Computed values

formula; functional; remark; thermochemical threshold Eth(0 K) [eV]
gas-phase dissociative attachment (e + Cr(CO)4 → CO + Cr(CO)3⁻); ωB97M-V//ωB97X-D3(BJ); "not checked against measurements; the double hybrid and the other functionals disagree; a ground state's spin is unsure"; 0.15